formula; space group; method; result
bismuth copper sulfide BiCuS2; P3m1; DFT (r2SCAN); net magnetization 0.00 μ_B/atom
TiV2B4C; P63/mmc; DFT (r2SCAN); "shear modulus G 218.3 GPa; tensile modulus 519 GPa"
InTaS2; P63/mmc; DFT (r2SCAN); B0 57 GPa
barium gadolinium phosphide BaGd2P2; I4/mmm; DFT (r2SCAN); enthalpy of formation -1.36 eV per atom
lithium calcium yttrium oxide LiCa2YO4; Fmm2; DFT (r2SCAN); volume 13.2 Å3/atom
lithium iron sulfide Li2Fe5S8; I-4m2; DFT (r2SCAN); volume 20.1 Å3/atom
L21 TiMn2Si; -; DFT (r2SCAN); "maximum local moment m_max 1.33 Bohr magnetons; magnetic polarization J 0.49 T; Fermi-level spin polarization magnitude 100 %"
CdFeI4; I-4; r²SCAN+rVV10; volume 38.7 Å3/atom